Simulation summary

* hexagonal Ti in P63/mmc, extrinsic-type stacking fault on the (0001) plane: r2SCAN (remark: not checked against measurements) fault energy per unit area 490 mJ/m², unrelaxed fault energy 502 mJ/m²